Calculated properties

According to r2SCAN, Mn2Fe3NiAs2 (Amm2, no. 38) has a density of 7.36 g/cm³, an energy above competing phases of 62 meV/atom, a cohesive energy of 4.06 eV/atom and a states at Fermi level of 0.57 per eV per atom. According to r²SCAN+U, LiScMo3O8 (P3m1) has a density of 5.52 g/cm³. In experiments on it, the density is 5.51 g/cm³ (powder). According to r2SCAN, Co2SeS3 (P21) has a density of 5.47 g/cm³, an energy above competing phases of 22 meV/atom, a cohesive energy of 3.88 eV/atom and a states at Fermi level of 0.27 per eV per atom. At the PBE level, ReMnB (Pnma) (no spin) shows a density of 13.58 g/cm³, a cohesive energy of 6.28 eV/atom and a states at Fermi level of 0.72 per eV per atom. At the PBE level, trilithium arsenide (Fm-3m, no. 225) shows a density of 2.76 g/cm³ and a cohesive energy of 2.65 eV/atom. When Li3As (hexagonal, P63/mmc) is measured, the density is 2.42 g/cm³ (calculated density). According to r²SCAN+U, Na2TiO3 (C2/m, no. 12) has a density of 3.59 g/cm³ and an energy above competing phases of -21 meV/atom. Experiment gives Na2TiO3 (phase not stated) a density of 3.19 g/cm³. According to PBE, NaBiMn2O6 (Ima2, no. 46) has a density of 6.05 g/cm³, a cohesive energy of 4.47 eV/atom and a states at Fermi level of 0.42 per eV per atom. According to r2SCAN, Ag2Ba2MnO2Se2 (I4/mmm, no. 139) has a density of 6.66 g/cm³, an energy above competing phases of 97 meV/atom and a cohesive energy of 4.32 eV/atom. According to r2SCAN, Ag2ZnFe2S5 (Cc, no. 9) has a density of 4.44 g/cm³, an energy above competing phases of 35 meV/atom and a cohesive energy of 3.65 eV/atom. At the r²SCAN+rVV10 level, Fe2Se3S (P2_1, no. 4) shows a density of 6.96 g/cm³, an energy above competing phases of 44 meV/atom and a cohesive energy of 3.86 eV/atom. According to r2SCAN, LaZnH (P4/mmm) has a density of 6.41 g/cm³ and a states at Fermi level of 0.339 per eV per atom. According to r2SCAN, NaCa2CmTe4 (I4/mmm) has a density of 5.52 g/cm³, an energy above competing phases of 16 meV/atom and a cohesive energy of 3.96 eV/atom. According to r²SCAN+rVV10, KTl2Ag3S3 (R-3c) has a density of 6.73 g/cm³, an energy above competing phases of 19 meV/atom and a cohesive energy of 3.16 eV/atom. According to r2SCAN, LaEr3S6 (P2_1/m, no. 11) has a density of 5.90 g/cm³ and an energy above competing phases of -10 meV/atom. According to r²SCAN+U+rVV10, Mn4NI5 (I-4) has a density of 4.48 g/cm³ and an energy above competing phases of 133 meV/atom. At the r2SCAN level, Cd2SnBi3 (Imm2) shows a density of 7.19 g/cm³, an energy above competing phases of 87 meV/atom, a cohesive energy of 1.95 eV/atom and a states at Fermi level of 0.28 per eV per atom. According to r2SCAN, chalcopyrite ZnGeP2 (I-42d) has a density of 4.17 g/cm³, an energy above competing phases of -42 meV/atom and a cohesive energy of 3.32 eV/atom. Measurements on it find a density of 4.17 g/cm³ (chalcopyrite). According to r2SCAN, Hf6SiAs2 (P-6, no. 174) has a density of 12.14 g/cm³, a cohesive energy of 6.20 eV/atom and a states at Fermi level of 0.31 per eV per atom. At the r2SCAN level, V3Ni5B12 (Pm, no. 6) shows a density of 6.10 g/cm³, an energy above competing phases of 49 meV/atom, a cohesive energy of 6.00 eV/atom and a states at Fermi level of 0.29 per eV per atom. At the r2SCAN level, YScCu2Ga (P4_2/mnm, no. 136) shows a density of 5.99 g/cm³, an energy above competing phases of 84 meV/atom, a cohesive energy of 4.12 eV/atom and a states at Fermi level of 0.75 per eV per atom. At the r²SCAN+U level, Li5Ti3O8 (R-3m, no. 166) shows a density of 3.58 g/cm³, an energy above competing phases of 34 meV/atom and a states at Fermi level of 0.15 per eV per atom. According to r2SCAN, MnGe2 (I4/mcm) has a density of 7.29 g/cm³, an energy above competing phases of 172 meV/atom, a cohesive energy of 3.59 eV/atom and a states at Fermi level of 0.46 per eV per atom. At the r²SCAN+rVV10 level, CsC2N2I3 (Pmmn, no. 59) shows a density of 3.87 g/cm³, an energy above competing phases of 457 meV/atom and a cohesive energy of 3.80 eV/atom. At the r²SCAN+U level, Mn3F8 (P-1, no. 2) shows a density of 3.56 g/cm³ and an energy above competing phases of 16 meV/atom.